First-principles data

With DFT-HSE06, we obtain for tetragonal GdV$_2$O$_4$ (I4$_1$/amd) (remark: not the ground state) a D(E) averaged from about 0.4 eV below to about 0.4 eV above E$_F$ of 0.135 states/eV per atom, a spin polarization near E$_F$ of 100 % and a largest atomic spin magnetic moment of 6.929 μB.
Calculations on K$_\text{Mo}$ in AlB2-type molybdenum diboride (1/8 substitution) with PBEsol+SOC yield a D(E) averaged from about 0.4 eV below to about 0.4 eV above E$_F$ of 0.432 states/eV per atom.
Calculations on monoclinic ordered Ge$_{0.5}$Si$_{5.5}$C (Cm) with DFT (LDA) yield a D(E) averaged from about 0.4 eV below to about 0.4 eV above E$_F$ of 0.059 states/eV per atom.
With DFT-r2SCAN, we obtain for Zr2MoCu (Fm-3m) a D(E) averaged from about 0.4 eV below to about 0.4 eV above E$_F$ of 0.691 states/eV per atom.